At the PBEsol+DMFT level, Ti4InSiN2 (P-6m2, #187) shows a largest long-lived d-shell local moment in the paramagnetic state of 0.106 μB, a maximum short-time (τ = 0) d-shell moment of 1.561 μB and a mass enhancement m*/m of 1.181.
At the PBEsol+DMFT level, PtNiTe4 (C2/m) shows a largest long-lived d-shell local moment in the paramagnetic state of 0.039 μB, a maximum short-time (τ = 0) d-shell moment of 0.768 μB and a mass enhancement m*/m of 1.026.
At the PBEsol+DMFT level, Pd2NiSn4 (R-3m, #166) shows a largest long-lived d-shell local moment in the paramagnetic state of 0.051 μB, a maximum short-time (τ = 0) d-shell moment of 0.974 μB and a mass enhancement m*/m of 1.103.
At the PBEsol+DMFT level, LiNbIrGa (F-43m, #216) shows a largest long-lived d-shell local moment in the paramagnetic state of 0.019 μB and a maximum short-time (τ = 0) d-shell moment of 1.710 μB.
At the PBEsol+DMFT level, Ni4AgSb (C2/m, #12) shows a largest long-lived d-shell local moment in the paramagnetic state of 0.186 μB, a maximum short-time (τ = 0) d-shell moment of 0.982 μB and a mass enhancement m*/m of 1.717.
At the PBEsol+DMFT level, Ba2CoSbO6 (Fm-3m, #225) (remark: not the ground state) shows a largest long-lived d-shell local moment in the paramagnetic state of 3.736 μB and a maximum short-time (τ = 0) d-shell moment of 3.768 μB.
According to PBEsol+DMFT, CoSi2Al6 (P-62m, #189) has a largest long-lived d-shell local moment in the paramagnetic state of 0.000 μB, a maximum short-time (τ = 0) d-shell moment of 1.300 μB and a mass enhancement m*/m of 1.040.
According to PBEsol+DMFT, NiSnGe (F-43m, #216) has a largest long-lived d-shell local moment in the paramagnetic state of 0.033 μB, a maximum short-time (τ = 0) d-shell moment of 0.969 μB and a mass enhancement m*/m of 1.120.